DFT results

## orthorhombic NbSi (Cmcm)
r²SCAN results
calculated electronic band gap: 0.0 eV

## hexagonal TiSc2C3 (P63/mmc), spin-unpolarized
r²SCAN results
calculated electronic band gap: 0.0 eV

## monoclinic NbSe2Br2 (C2/m)
DD-r²SCANH with spin-orbit coupling results
calculated electronic band gap: 2.0 eV

## Cs2NaInH6 (Fm-3m)
DD-r²SCANH with spin-orbit coupling results
calculated electronic band gap: 3.4 eV

## orthorhombic AcFrSeBr2 (Pnma)
HSE06 results
calculated electronic band gap: 3.7 eV

## monoclinic Co5F12 (P2/m)
r²SCAN+U results
calculated electronic band gap: 1.1 eV

## LiRhF4 (P21/c)
r²SCAN+rVV10 results
calculated electronic band gap: 1.3 eV

## monoclinic CrCaTeO6 (C2)
r²SCAN+U+rVV10 results
calculated electronic band gap: 1.1 eV